Relaxed structures from a DFT study of the reaction NiCp(NO)* → Ni(cyclo[CCHCHCHCH])(NO)* + H* on Ni-terminated δ-Ni2Si(100) (axes b < a < c) precovered with 7.6 H per nm²

They can include metastable forms and reference structures, such as a clean host or a free molecule. Learned potentials proposed many of the starting structures, and made any amorphous part.

A slab (H8Ni48Si24), relaxed in rev-vdW-DF2 with the first 32 atoms held:
80
Lattice="10.2355 0 0 -0.551 10.2207 0 0 0 25" pbc="T T F"
Ni 0.311 1.679 6
Ni 7.85 4.234 6
Ni 5.154 6.789 6
Ni 2.457 9.344 6
Ni 4.737 0.949 6.646
Ni 2.041 3.504 6.646
Ni 9.58 6.059 6.646
Ni 6.883 8.614 6.646
Si 9.008 0.055 6.872
Si 6.311 2.61 6.872
Si 3.615 5.165 6.872
Si 0.918 7.72 6.872
Si 2.542 1.332 7.232
Si -0.155 3.887 7.232
Si 7.384 6.443 7.232
Si 4.687 8.998 7.232
Ni 8.507 2.226 7.459
Ni 5.81 4.782 7.459
Ni 3.114 7.337 7.459
Ni 0.417 9.892 7.459
Ni 6.777 0.401 8.104
Ni 4.081 2.956 8.104
Ni 1.384 5.511 8.104
Ni 8.923 8.067 8.104
Ni 0.762 2.154 8.508
Ni 8.3 4.709 8.508
Ni 5.604 7.264 8.508
Ni 2.907 9.819 8.508
Ni 9.268 0.329 9.154
Ni 6.571 2.884 9.154
Ni 3.874 5.439 9.154
Ni 1.178 7.994 9.154
Si 4.986 1.23 9.333
Si 9.838 6.318 9.341
Si 7.136 8.875 9.306
Si 2.299 3.776 9.365
Si 8.755 2.472 9.736
Si 0.662 10.154 9.742
Si 6.053 5.036 9.783
Si 3.344 7.586 9.785
Ni 4.927 9.268 9.931
Ni 2.773 1.585 9.952
Ni 0.083 4.119 9.978
Ni 7.627 6.689 9.972
Ni 1.811 5.921 10.524
Ni 7.217 0.912 10.567
Ni 4.501 3.456 10.554
Ni 9.412 8.534 10.559
Ni 7.899 4.166 11.025
Ni 5.198 6.861 11.019
Ni 0.263 1.615 11.058
Ni 2.394 9.37 11.068
Ni 6.87 8.606 11.515
Ni 4.691 0.904 11.551
Ni 1.972 3.428 11.601
Ni 9.525 6.013 11.56
Si 6.225 2.554 12.147
Si 0.864 7.65 12.114
Si 8.401 10.215 12.057
Ni 3.086 7.28 12.203
Si 2.503 1.284 12.3
Si 10.025 3.839 12.336
Ni 5.798 4.781 12.251
Si 3.543 5.069 12.255
Si 4.66 8.972 12.284
Si 7.38 6.458 12.352
Ni 8.446 2.162 12.571
Ni 0.357 9.837 12.602
Ni 6.746 0.374 12.924
Ni 4.048 2.9 12.879
Ni 1.32 5.463 12.887
Ni 8.905 8.063 12.936
H 6.521 5.489 13.478
H 1.748 0.526 13.611
H 9.252 2.995 13.623
H 7.745 1.346 13.815
H 0.412 4.572 13.799
H -0.414 9.092 13.848
H 5.274 9.568 13.778
H 7.959 7.176 13.852
